Compound; System; Functional; Remark; Result
a-InGaZnO4; metal with a share of the trapped electrons at an O vacancy (charge 0); r2SCAN ΔSCF; "not checked against measurements; a learned potential made the glass; some sites may ionize in a larger cell; some sites include a lasting rearrangement of the glass"; "core-level In 3d binding-energy shift (relative to its element's mean in the defect-free film, mean over the 8 sites where it's bonded to 5 O) -0.39 eV; core-level Zn 2p binding-energy shift (relative to its element's mean in the defect-free film, mean over 23 sites where that is Zn) 0.00 eV; core-level Zn 2p binding-energy shift (relative to its element's mean in the defect-free film, lowest of 23 sites where that is Zn) -0.76 eV; core-level Zn 2p binding-energy shift (relative to its element's mean in the defect-free film, highest of 23 sites where that is Zn) 0.66 eV; scatter (1σ) of the core-level Zn 2p binding-energy shift (over 23 sites where that is Zn) 0.34 eV; core-level Zn 2p binding-energy shift (relative to its element's mean in the defect-free film, mean over the 3 sites where it's bonded to 2 O) 0.27 eV"
amorphous In-Ga-Zn oxide (In:Ga:Zn = 4:2:3); "In atom (neighbours O at 2.06, 2.06 and 2.11 Å; H at 1.73 Å; nearest metal Zn at 3.17 Å; 1.73 Å from the defect) at an O vacancy holding two H (charge 0; as two H on metals; the missing O was bonded to 4 In; nearest metals In at 2.1 Å, In at 2.2 Å, In at 2.6 Å, In at 2.6 Å and In at 3.3 Å)"; LAK ΔSCF on r2SCAN geometries; "not checked against measurements; a learned potential made the glass"; core-level In 3d binding-energy shift (relative to its element's mean in the defect-free film) -0.01 eV
amorphous In-Ga-Zn oxide (In:Ga:Zn = 3:1:1); "In atom (with a share of the trapped electrons; neighbours O at 2.17, 2.19, 2.22 and 2.28 Å; nearest metal In at 2.80 Å; 1.95 Å from the defect) at an O vacancy (charge 0; the missing O was bonded to 3 In; nearest metals In at 1.7 Å, In at 2.0 Å, In at 2.6 Å, Zn at 3.3 Å and In at 3.6 Å)"; LAK ΔSCF on r2SCAN geometries; "not checked against measurements; a learned potential made the glass"; core-level In 3d binding-energy shift (relative to its element's mean in the defect-free film) -0.34 eV
amorphous oxide with a metal composition of In:Ga:Zn = 2:1:1; metal with a share of the trapped electrons at an O vacancy (charge 0); LAK ΔSCF on r2SCAN geometries; "not checked against measurements; a learned potential made the glass; some sites may ionize in a larger cell; some sites include a lasting rearrangement of the glass"; core-level In 3d binding-energy shift (relative to its element's mean in the defect-free film, mean over the 8 sites where it's bonded to 5 O) -0.43 eV
a-In2O3; "In atom (neighbours O at 2.04, 2.14, 2.18, 2.19 and 2.20 Å; nearest metal In at 3.23 Å; 2.89 Å from the defect) at interstitial H (charge +1; as a hydroxyl; nearest metals In at 2.5 Å, In at 2.5 Å, In at 2.7 Å, In at 2.8 Å and In at 2.9 Å)"; HSE06 ΔSCF on r2SCAN geometries; "not checked against measurements; a learned potential made the glass; without the cell's charged background, about 0.2 eV higher per unit of positive charge"; core-level In 3d binding-energy shift (relative to its element's mean in the defect-free film) 0.59 eV
amorphous In-Ga oxide (In:Ga = 3:1); "In atom (neighbours O at 2.09, 2.15, 2.17, 2.24 and 2.39 Å; H at 1.82 Å; nearest metal In at 3.20 Å; 1.82 Å from the defect) at interstitial H (charge -1; as H on metal; nearest metals In at 1.8 Å, In at 1.9 Å, Ga at 2.8 Å, Ga at 3.0 Å and Ga at 3.7 Å)"; LAK ΔSCF on r2SCAN geometries; "not checked against measurements; a learned potential made the glass; usually not the lowest form at this charge; without the cell's charged background, about 0.2 eV higher per unit of positive charge"; core-level In 3d binding-energy shift (relative to its element's mean in the defect-free film) -0.48 eV
amorphous In-Ga oxide (In:Ga = 1:2); "In atom (with a share of the trapped electrons; neighbours O at 2.11, 2.17, 2.19, 2.24 and 2.27 Å; nearest metal In at 2.75 Å; 6.0 Å from the defect) at an O vacancy holding one H (charge -1; as H on metal; the missing O was bonded to 4 Ga; nearest metals Ga at 1.7 Å, Ga at 2.0 Å, Ga at 2.2 Å, Ga at 2.2 Å and Ga at 3.3 Å)"; HSE06 ΔSCF on r2SCAN geometries; "not checked against measurements; a learned potential made the glass; it may ionize in a larger cell; metals trap two of the electrons, and in HSE06 such forms are almost never as stable as charge +1; without the cell's charged background, about 0.2 eV higher per unit of positive charge"; core-level In 3d binding-energy shift (relative to its element's mean in the defect-free film) -1.10 eV
amorphous In-Ga-Zn oxide (In:Ga:Zn = 3:1:2); "In atom (with a share of the trapped electrons; neighbours O at 2.12, 2.14, 2.30 and 2.37 Å; nearest metal In at 2.87 Å; 1.69 Å from the defect) at an O vacancy holding one H (charge -1; as H on metal; the missing O was bonded to 2 In and 2 Zn; nearest metals In at 1.3 Å, In at 1.7 Å, In at 2.8 Å, Zn at 3.8 Å and Ga at 3.8 Å)"; r2SCAN ΔSCF; "not checked against measurements; a learned potential made the glass; metals trap two of the electrons, and in HSE06 such forms are almost never as stable as charge +1; without the cell's charged background, about 0.2 eV higher per unit of positive charge"; core-level In 3d binding-energy shift (relative to its element's mean in the defect-free film) -0.34 eV
amorphous oxide with a metal composition of In:Ga:Zn = 2:1:2; "nearest metal to an H on metal at an O vacancy holding one H (charge -1; with two electrons trapped on metals)"; LAK ΔSCF on r2SCAN geometries; "not checked against measurements; a learned potential made the glass; without the cell's charged background, about 0.2 eV higher per unit of positive charge; most sites may ionize in a larger cell; some sites aren't minima in HSE06; some sites include a lasting rearrangement of the glass; most sites are probably less stable than at charge +1"; "core-level In 3d binding-energy shift (relative to its element's mean in the defect-free film, mean over 5 sites where that is In) -0.10 eV; core-level In 3d binding-energy shift (relative to its element's mean in the defect-free film, lowest of 5 sites where that is In) -0.30 eV; core-level In 3d binding-energy shift (relative to its element's mean in the defect-free film, highest of 5 sites where that is In) 0.21 eV"
amorphous oxide with a metal composition of In:Ga:Zn = 5:1:3; "In atom (neighbours O at 2.09, 2.18, 2.27, 2.28 and 2.40 Å; H at 1.78 Å; nearest metal Zn at 2.92 Å; 1.78 Å from the defect) at interstitial H (charge -1; as H on metal; nearest metals In at 1.8 Å, Zn at 1.9 Å, In at 2.7 Å, Zn at 2.8 Å and Zn at 3.6 Å)"; LAK ΔSCF on r2SCAN geometries; "not checked against measurements; a learned potential made the glass; usually not the lowest form at this charge; without the cell's charged background, about 0.2 eV higher per unit of positive charge"; core-level In 3d binding-energy shift (relative to its element's mean in the defect-free film) -0.51 eV
amorphous oxide with a metal composition of In:Ga:Zn = 1:2:1; "In atom (with a share of the trapped electrons; neighbours O at 2.14, 2.17, 2.23 and 2.61 Å; nearest metal Zn at 2.66 Å; 2.4 Å from the defect) at interstitial H (charge -1; as a hydroxyl; nearest metals Ga at 2.3 Å, In at 2.4 Å, Ga at 2.6 Å, Zn at 2.6 Å and In at 2.6 Å)"; HSE06 ΔSCF on r2SCAN geometries; "not checked against measurements; a learned potential made the glass; metals trap two of the electrons, and in HSE06 such forms are almost never as stable as charge +1; includes a lasting rearrangement of the glass; without the cell's charged background, about 0.2 eV higher per unit of positive charge"; core-level In 3d binding-energy shift (relative to its element's mean in the defect-free film) -0.50 eV
amorphous oxide with a metal composition of In:Ga:Zn = 3:2:1; "In atom (with a share of the trapped electrons; neighbours O at 2.21, 2.24, 2.27, 2.37, 2.39 and 2.41 Å; nearest metal In at 2.86 Å; 3.55 Å from the defect) at an O vacancy holding one H (charge -1; as H on metal; the missing O was bonded to 2 In and 1 Zn; nearest metals In at 2.0 Å, Zn at 2.3 Å, In at 2.5 Å, Ga at 2.8 Å and Ga at 3.4 Å)"; r2SCAN ΔSCF; "not checked against measurements; a learned potential made the glass; it may ionize in a larger cell; metals trap two of the electrons, and in HSE06 such forms are almost never as stable as charge +1; without the cell's charged background, about 0.2 eV higher per unit of positive charge"; core-level In 3d binding-energy shift (relative to its element's mean in the defect-free film) -0.07 eV
amorphous In-Ga-Zn oxide (In:Ga:Zn = 1:3:6); "In atom (neighbours O at 2.03, 2.05, 2.13, 2.42, 2.47 and 2.49 Å; nearest metal Zn at 3.19 Å), defect-free, quenched sample 4"; r2SCAN ΔSCF; "not checked against measurements; a learned potential made the glass"; core-level In 3d binding-energy shift (relative to its element's mean in the defect-free film) 0.23 eV
amorphous oxide with a metal composition of In:Ga:Zn = 2:1:3; "In atom (with a share of the trapped electrons; neighbours O at 2.10, 2.17 and 2.28 Å; nearest metal Ga at 2.66 Å; 1.72 Å from the defect) at an O vacancy holding one H (charge -1; as H on metal; the missing O was bonded to 1 In, 2 Ga and 1 Zn; nearest metals Ga at 1.3 Å, In at 1.7 Å, Zn at 2.7 Å, Ga at 3.1 Å and Zn at 3.3 Å)"; r2SCAN ΔSCF; "not checked against measurements; a learned potential made the glass; metals trap two of the electrons, and in HSE06 such forms are almost never as stable as charge +1; without the cell's charged background, about 0.2 eV higher per unit of positive charge"; core-level In 3d binding-energy shift (relative to its element's mean in the defect-free film) -0.10 eV
amorphous oxide with a metal composition of In:Ga:Zn = 10:1:1; "In atom (neighbours O at 2.10, 2.14, 2.14 and 2.21 Å; H at 1.80 Å; nearest metal In at 3.32 Å; 1.8 Å from the defect) at an O vacancy holding one H (charge -1; as H on metal; the missing O was bonded to 4 In; nearest metals In at 1.7 Å, In at 1.9 Å, In at 2.2 Å, In at 3.1 Å and In at 3.7 Å)"; HSE06 ΔSCF on r2SCAN geometries; "not checked against measurements; a learned potential made the glass; it may ionize in a larger cell; metals trap two of the electrons, and in HSE06 such forms are almost never as stable as charge +1; without the cell's charged background, about 0.2 eV higher per unit of positive charge"; core-level In 3d binding-energy shift (relative to its element's mean in the defect-free film) 0.17 eV
amorphous In-Zn oxide (In:Zn = 1:5); "In atom (neighbours O at 2.11, 2.17, 2.23 and 2.30 Å; H at 1.74 Å; nearest metal Zn at 3.05 Å; 1.74 Å from the defect) at an O vacancy holding two H (charge 0; as two H on metals; the missing O was bonded to 3 In; nearest metals In at 2.0 Å, In at 2.3 Å, In at 2.8 Å, Zn at 3.5 Å and Zn at 3.6 Å)"; LAK ΔSCF on r2SCAN geometries; "not checked against measurements; a learned potential made the glass"; core-level In 3d binding-energy shift (relative to its element's mean in the defect-free film) 0.15 eV